formula  space group  system  theory  remark  result
TiIn2AlO6  R3  -  r²SCAN  -  formation energy -2.48 eV per atom
SrTe3  P-421m  -  GAM  doubtful  static dielectric constant 29.0
ScPd6Te  P4/mmm  -  HSE06  -  elastic constant C33 196.6 GPa; elastic constant C44 56.48 GPa; Poisson's ratio (Hill average) 0.341; longitudinal speed of sound in a polycrystal 4.556 km/s; transverse speed of sound in a polycrystal 2.240 km/s; elastic Debye temperature 296.4 K
ordered SrSe0.5Te0.5  P4/nmm  -  r²SCAN  -  electron effective mass 0.24 electron masses
ordered HfSe1.75Te0.25  P3m1  -4.5% biaxial strain in (0001), no Poisson relaxation  rVV10  -  computed band gap 0.00 eV
Ge5Se7  C2/m  ε_[100] = +2%, uniaxial  r²SCAN  doubtful  density of states within about 0.4 eV of the Fermi level 0.254 states/eV per atom
Ca3AsBrCl2  P4/mmm  -  PBEsol  -  bulk modulus 40 GPa
Rb2TeO2F4  I4/m  -  HSE06  -  volume 20.0 Å³ per atom
FeNi5As  P4/mmm  under 2.5 GPa  HSE06  -  density of states within about 0.2 eV of the Fermi level 0.169 states/eV per atom; spin polarisation near the Fermi level -1.29 %; largest spin moment on one atom 3.563 μB
MgCl2  -  2D form  WC  doubtful: the differences between the cells may be largely numerical noise or rounding  electron effective mass 0.38 electron masses
CoNi5  C2/m  +2% biaxial strain in (001), no Poisson relaxation  PBEsol  -  mean distance to the nearest neighbour 2.461 Å; shortest distance from Ni to its first shell of neighbours 2.461 Å; longest distance from Ni to its first shell of neighbours 2.505 Å
BiAs7O12  P1  -  SevenNet-l3i5+D3(BJ) (machine-learned potential)  -  lowest optical phonon at the zone centre (negative if imaginary) 44.77 cm⁻¹